{"formula": "Y3Co", "sg": "Pnma", "case": "(001) face, 9.3 Å thick film", "xc": "BEEF-vdW", "density of states within about 0.2 eV of the Fermi level [states/eV per atom]": 1.378}
{"formula": "Y5PdTe4", "sg": "I4/m", "xc": "HSE06", "density of states within about 0.2 eV of the Fermi level [states/eV per atom]": 0.623}
{"formula": "ordered In0.5Ga0.5As", "sg": "R-3m", "case": "(11-20) face, 7.7 Å thick film", "xc": "PET-MAD-S 1.6 (machine-learned potential)", "surface energy [J/m2]": 0.44}
{"formula": "BaCuCoF6", "sg": "C2", "case": "neutral missing fluorine atom (VF) (site 3 of 3), 27-atom supercell", "xc": "r²SCAN", "net spin moment of the cell [μB]": 11, "largest spin moment on one atom [μB]": 2.709}